Simulation summary

tetragonal LaYV2O8 [I-4m2, #119] was studied in Boltzmann equation in the hybrid HSE06, where its fractional contribution of the wave-like channel to κph at room temperature (BTE, HSE06 force constants) equals 6.72 %, its κL anisotropy (max/min) at room temperature from the HSE06 phonon BTE equals 1.41, its lowest principal lattice thermal conductivity (LTC) at room temperature from an HSE06 phonon BTE calculation equals 4.82 W/mK, its phonon ⟨Γ/ω⟩ at room temperature (HSE06, BTE) equals 2.45 % and its directionally averaged HSE06 κL at room temperature equals 5.5 W/mK.
the monoclinic Sc2OI3(001) surface [C2/m, #12] was studied in r2SCAN+rVV10, where its surface energy γ equals 0.13 J/m².
Within r²SCAN, rhombohedral Zr2MnFe3 [R-3m, #166] is found to have an atomic volume of 15.1 Å³ per atom.
Within r2SCAN+rVV10, orthorhombic MgPt2Ge [Pnma, #62] is found to have a ΔEf of -0.58 eV/atom.
orthorhombic AuAsS [Pca2_1, #29] was studied in derived from AMSET without the carriers' screening of phonons (r2SCAN's bands fitted to HSE06's, with spin-orbit coupling), and from the phonons' Boltzmann equation (r2SCAN+D4), where its ZT_max (n-type, T = 600 K, κph scaled from 300 K) equals 0.256.
La4Re6O19 [I23] was studied in r²SCAN, where its modulus of rigidity equals 66 GPa and its modulus of elasticity equals 171 GPa.
Within r2SCAN+rVV10 with the gap of HSE06, with independent particles, tetragonal KMgBi [P4/nmm, #129] is found to have a largest principal refractive index in the long-wavelength limit of 3.01 and an E0 (Wemple-DiDomenico model) of 3.0 eV.
tetragonal LiNiVO4 [P4_122, #91] (temperature: 300) was studied in Boltzmann equation in r2SCAN+U (remark: without scattering by spins), where its average lattice thermal conductivity at room temperature from the Boltzmann transport equation with r2SCAN+U equals 6.12 W/mK, its lattice thermal conductivity along the least conductive direction at room temperature (r2SCAN+U) equals 6.04 W/mK and its ratio of maximum to minimum directional lattice thermal conductivity at room temperature from the Boltzmann transport equation with r2SCAN+U equals 1.04.